With HSE06 at r2SCAN's lattice, we obtain for an Y–B defect pair (Y_Al–B_Al) in 2H-aluminum nitride (charge 0, Cs symmetry, local vibrational mode: the highest of 3, mainly a stretch of N-B) a harmonic frequency of 1083 1/cm. Calculations on the band of the rock of CH3 bonded to Si (mixed with the antisymmetric Si-C stretch of CH3 bonded to Si; the 2nd highest in wavenumber of 3 such; 2 modes per cell) at the reacting site before the step O-SiMe3* + [AlMe2(OiPr)]2 → O-Al2Me3(OiPr)2* + SiMe4 (earlier: SiMe3(NMe2) binds at O-H and loses NMe2 as HNMe2) on α-cristobalite SiO2(101) with 4.9 single silanols per nm² (1.6 nm² cell) with r2SCAN+rVV10 (remark: such values missed their lab check in r2SCAN+rVV10) yield a harmonic vibrational frequency (intensity-weighted average) of 763 1/cm and a ν̃_harm with H replaced by ²H of 622 1/cm. Calculations on a loss peak (mostly the symmetric Si-H stretch of SiH2 bonded to two Ge) in the infrared difference spectrum (after less before, reacting groups only, field normal to the surface, 20 cm-1 line width) of the step SiH2* → SiH* + H* (bridging neighbouring atoms of two dimers in one row (Ge and Ge)) on otherwise clean Si(001)-2×1, with its top layer of Ge (cell area 2.4 nm²) with r2SCAN+rVV10 (remark: the product may have lower forms) yield a harmonic vibrational frequency of 2154 1/cm. With rev-vdW-DF2, we obtain for the band of the symmetric C-O stretch of O bonded to C and Hf (mixed with the C-C stretch of C bonded to C and two O; one mode per cell) at the reacting site after the step OH* + CF3COOH → O2CCF3* + H2O on hydroxylated (-111)-oriented monoclinic HfO2 surface with 2.3 × 10¹⁴ terminal and 2.3 × 10¹⁴ bridging OH per cm² (cell area 1.3 nm²) (remark: such values missed their lab check in r2SCAN+rVV10; the product may have lower forms) a harmonic vibrational frequency of 1411 1/cm. Calculations on the band of the bend of OH bonded to two Al (the 3rd highest in wavenumber of 3 such; 2 modes per cell) at the reacting site after the step Ru(dmbd)(CO)3 → Ru(dmbd)(CO)2* + CO (dmbd = 2,3-dimethylbutadiene) on hydroxylated α-Al2O3(0001), with 15.3 bridging OH per nm² (1.4 nm² cell) with r2SCAN+rVV10 (remark: such values missed their lab check in r2SCAN+rVV10; the product may have lower forms; less sure, as it couples to atoms that were held) yield a harmonic vibrational frequency (intensity-weighted average) of 778 1/cm. With rev-vdW-DF2, we obtain for the band of the symmetric Mo-O stretch of OH bonded to three Mo (one mode per cell) at the reacting site before the step OH* → O* + H* (earlier: OH is adsorbed alone) on pristine Mo(110) slab (cell area 1.1 nm²) (remark: such values missed their lab check in r2SCAN+rVV10) a harmonic vibrational frequency of 444 1/cm. With PBEsol at r2SCAN's lattice, we obtain for Mg on Zr's site next to Si on Zr's site in monoclinic ZrO2 (P21/c) (charge -2, C1 symmetry, local vibrational mode: the highest of 3) (remark: its lab check passed, but had no case like this; the structure may be metastable in r2SCAN) a harmonic frequency of 888 1/cm.